## Sc2LuN3 (10-10) surface (space group P-3m1, no. 164), 11.2 Å thin film
WC results
electron affinity χ: 3.6 eV

## alpha-cristobalite SiO2 (space group P41212), (001) surface, 10.3 Å film
r2SCAN results
calculated band-gap energy: 4.4 eV
observed: bulk SiO2 (amorphous, fused silica): band gap 9.0 eV (298 K)

## L12 Pd3Fe (space group Pm-3m), (111) surface, 8.8 Å film
PBEsol results
net magnetization: 1.1 Bohr magnetons per atom

## PbSnSSe, 2D slab
LDA results
lattice parameter a: 4.136 Å
unit-cell parameter b: 4.257 Å
thickness between the outermost atoms: 2.788 Å